compound	space group	case	method	remark	result	observed
tetragonal SrLuSb	I4/mmm	-	GGA-PBEsol	-	elastic constant C33 92.05 GPa; elastic constant C44 22.77 GPa; Poisson's ratio (Hill average) 0.257; longitudinal speed of sound in a polycrystal 3.409 km/s; transverse speed of sound in a polycrystal 1.949 km/s; elastic Debye temperature 205.7 K	-
orthorhombic ordered In₀.₆Al₀.₄P₀.₈Sb₀.₂	Imm2	on the lattice of In3Al2As4Sb	HSE06 hybrid DFT	-	calculated band gap 0.76 eV	-
tetragonal Sc₂PdAu₃	P4mm	-	r2SCAN meta-GGA	-	formation energy -0.89 eV per atom	-
TaZr3C2N2	P-6m2	-	PET-OMat-S (machine-learned potential)	-	lowest optical phonon at the zone centre (negative if imaginary) 101.2 cm⁻¹	-
tetragonal Rh₃PtAl₄	P4/mmm	-	GGA-PBEsol	without LO-TO splitting	highest zone-center phonon 379 cm⁻¹	-
trigonal Pt₃Si₂	P3̄m1	-	GGA-PBEsol	-	formation energy -0.55 eV per atom	-
PbZn3Se4	R3m	-	PBEsol+D3(BJ)	-	hole mass (harmonic mean over directions) 0.533 m_e	-
monoclinic AgZnSO₄F	C2/c	-	r2SCAN meta-GGA	-	volume 12.1 Å³ per atom	-
CrB-type YCo	Cmcm	-	optB88-vdW+SOC	-	calculated band gap 0.00 eV	-
tetragonal HfZrAuAg	P4mm	-	GAM	-	resistivity times mean free path, ρλ (in the basal plane) 13.07 10⁻¹⁶ Ω m²; resistivity times mean free path, ρλ (along c) 19.01 10⁻¹⁶ Ω m²	-
orthorhombic ordered ZrZnAl₁.₅In₀.₅	Fmmm	-	HSE06 hybrid DFT	-	calculated band gap 0.00 eV	-
rhombohedral Hf₃Al₂B₄	R32	+1.6% uniaxial strain along [1-100]	r2SCAN meta-GGA	-	mean transverse strain -0.410 %	-
tetragonal MgLi₂SiTe₄	I4̄2m	-	r2SCAN meta-GGA	-	formation energy -0.74 eV per atom	-
orthorhombic Ca₂PtAu	Amm2	-	r2SCAN meta-GGA	-	formation energy -0.92 eV per atom	-
wurtzite BP	-	-3.6% uniaxial strain along [0001], other dimensions held	DFT-LDA	-	calculated band gap 0.84 eV	unstrained BP (F-43m): band gap = 2.0 eV (298 K)
cubic ordered Hg₀.₂₅Zn₀.₇₅Se	P4̄3m	-	B3LYP+SOC	-	calculated band gap 1.46 eV	-
orthorhombic ScCoC₂	Amm2	on the lattice of YCoC2	r2SCAN meta-GGA	-	density of states within about 0.2 eV of the Fermi level 0.421 states/eV per atom; mean Fermi velocity 2.618 10⁵ m/s	-
orthorhombic Hf₂ZrRu₃Fe₃Si₃	Imm2	-	r2SCAN+rVV10	-	volume 13.6 Å³ per atom	-
Li2PbGeS3Se	Cm	+2% biaxial strain in the (010) plane	r2SCAN meta-GGA	-	longest distance from Li to its first shell of neighbours 2.591 Å; strain normal to the (010) plane -1.285 %	-
MgGa2Se4	P-42m	-	r2SCAN meta-GGA	doubtful	hole mass (harmonic mean over directions) 0.849 m_e	-
Ga2Al5As7	R3m	-	GGA-PBEsol	without LO-TO splitting	highest zone-center phonon 383 cm⁻¹	-
LaIr5Al2	I4/mmm	-	r2SCAN meta-GGA	-	density 15.34 g/cm³; mean distance to the nearest neighbour 2.655 Å; lattice constant a 4.172 Å; lattice constant c 14.36 Å; mean distance from the Ir site to its first shell of neighbours 2.859 Å	-
orthorhombic RhB	Immm	-	HSE06 hybrid DFT	-	calculated band gap 0.00 eV	-
rhombohedral KIrS₂	R3m	+3% uniaxial strain along [0001]	MS0	-	energy relative to the unstrained cell 4.795 meV/atom; uniaxial stress, positive in tension 2.623 GPa	-